We ran GGA-PBEsol on a two-dimensional structure of HfSn<sub>2</sub>Se<sub>6</sub> (-0.75% equibiaxial in-plane strain) and found that its mean distance to the nearest neighbour is 2.677 Å, its height between the outermost atoms is 3.218 Å, its shortest distance from Hf to its first shell of neighbours is 2.663 Å and its longest distance from Hf to its first shell of neighbours is 2.692 Å.
We ran GGA-PBEsol on Mn<sub>2</sub>SiTeO<sub>7</sub> (No. 8) (under biaxial strain of -2.4% in the (001) plane, other dimensions fixed) and found that its mean distance to the nearest neighbour is 1.801 Å, its shortest distance from Si to its first shell of neighbours is 1.686 Å and its longest distance from Si to its first shell of neighbours is 1.854 Å.
When a two-dimensional structure of NbS<sub>2</sub> (-1.5% equibiaxial in-plane strain) is calculated with GGA-PBEsol, the mean distance to the nearest neighbour is 2.453 Å, the height between the outermost atoms is 3.127 Å, the shortest distance from Nb to its first shell of neighbours is 2.453 Å and the longest distance from Nb to its first shell of neighbours is 2.453 Å.
We ran GGA-PBE on Co<sub>3</sub>Pd<sub>2</sub>Ni<sub>3</sub> (No. 6) (under biaxial strain of +2% in the (001) plane, other dimensions fixed) and found that its mean distance to the nearest neighbour is 2.521 Å, its shortest distance from Ni to its first shell of neighbours is 2.470 Å and its longest distance from Ni to its first shell of neighbours is 2.753 Å.
When ordered CuIn<sub>0.5</sub>Ga<sub>0.5</sub>Se<sub>2</sub> (No. 82) (under biaxial strain of +2% in the (001) plane, other dimensions fixed) is calculated with GGA-PBE, the mean distance to the nearest neighbour is 2.505 Å, the shortest distance from In to its first shell of neighbours is 2.670 Å and the longest distance from In to its first shell of neighbours is 2.670 Å.
When GeSiN2O (Cm) (+3% uniaxial strain along [010], other dimensions held) is calculated with GGA-PBE, the mean distance to the nearest neighbour is 1.742 Å, the shortest distance from Ge to its first shell of neighbours is 1.799 Å and the longest distance from Ge to its first shell of neighbours is 1.868 Å.
When HfZrNbN3 (I4mm) (+1.6% biaxial strain in the (001) plane, other dimensions held) is calculated with GGA-PBE, the mean distance to the nearest neighbour is 2.229 Å, the shortest distance from N to its first shell of neighbours is 2.160 Å and the longest distance from N to its first shell of neighbours is 2.379 Å.
When LaF3 (Pnma) (+1% uniaxial strain along [100], other dimensions held) is calculated with GGA-PBE, the mean distance to the nearest neighbour is 2.469 Å, the shortest distance from La to its first shell of neighbours is 2.464 Å and the longest distance from La to its first shell of neighbours is 2.556 Å.
We ran GGA-PBE on Ag5CuSn2 (Pm) (-3.6% uniaxial strain along [001], other dimensions held) and found that its mean distance to the nearest neighbour is 2.867 Å, its shortest distance from Ag to its first shell of neighbours is 2.849 Å and its longest distance from Ag to its first shell of neighbours is 3.062 Å.
We ran PBE+D3(BJ) on Mo2S2SeTe (P3m1) (+2.4% biaxial strain in the (0001) plane, other dimensions held) and found that its mean distance to the nearest neighbour is 2.516 Å, its shortest distance from Te to its first shell of neighbours is 2.701 Å and its longest distance from Te to its first shell of neighbours is 2.701 Å.
When MgCdNF (No. 156) (same cell size and shape as MgZnNF) is calculated with GGA-PBEsol, the mean distance to the nearest neighbour is 1.979 Å and the mean distance from the Cd site to its first shell of neighbours is 2.050 Å.
When K<sub>4</sub>Sb<sub>2</sub>O<sub>5</sub> (No. 38) (ε = -3.6% along [001], all other strain components zero) is calculated with GGA-PBE, the mean distance to the nearest neighbour is 2.234 Å, the shortest distance from K to its first shell of neighbours is 2.650 Å and the longest distance from K to its first shell of neighbours is 2.909 Å.